DFT-HSE06 gives Ga substituting for Te (site 1 of 3) in alpha-As2Te3 in C2/m (1 in 18) (remark: doubtful: it includes the strain energy of another functional's geometry) a substitutional energy of 1.75 eV. PBEsol+DMFT predicts that the (11-20) rhombohedral Fe3 Ga2 surface in R-3m, no. 166 (4.0 Å thick film) has a maximum dynamically screened moment of a d shell in the paramagnetic state of 2.206 μ_B and a maximum equal-time d-shell moment of 2.568 μ_B.